Computed values

Task: estimate the CHGNet 0.3.0 (machine-learned potential) result for the (001) surface of Ti (space group Fm-3m) (8.2 Å film).
Answer: surface formation energy 0.83 J/m^2
Experimentally, Ti (phase not stated) has a mean surface energy of 1.7 J/m² (high temperature, printed temperature unit doubtful).